Calculated properties

DFT-LDA predicts that a neutral Cd monovacancy (V$_{\mathrm{Cd}}$) (site 6 of 6) in MgCd$_6$Se$_6$Te (R3m) (42-site supercell) has a theoretical widest gap near the Fermi level of 0.304 eV and a theoretical gap between filled and empty levels of 0.000 eV.
GGA-PBEsol gives a (001)-oriented surface of Ag$_2$S (silver sulfide) (P2$_1$2$_1$2$_1$) (7.1 Å thick layer) an ionization energy of 5.32 eV.
r²SCAN gives Zr substituting for Ta in Hf2Ta2V3C7 (R-3m) (25% Zr) a density of states within about 0.4 eV of the Fermi level of 0.386 states/eV per atom.
DFT-LDA gives SnSi$_2$ (P2/m) a theoretical gap between filled and empty levels of 0.000 eV.
BEEF-vdW gives VW$_2$CN$_2$ (P$\bar{6}$m2) a density of states within about 0.4 eV of the Fermi level of 0.380 states/eV per atom.
HSE gives a neutral Pd monovacancy (V$_{\mathrm{Pd}}$) in ThPdPb (F$\bar{4}$3m) (24-site supercell) a theoretical gap between filled and empty levels of 0.136 eV.
HSE predicts that B substituting for S (6-fold site) in Nb3S4 (P63/m) (1 in 16) has a density of states within about 0.4 eV of the Fermi level of 0.309 states/eV per atom.
DFT-LDA gives Ni substituting for Pd in PdAu7 (Fm-3m) (1 in 4) a density of states within about 0.4 eV of the Fermi level of 0.358 states/eV per atom.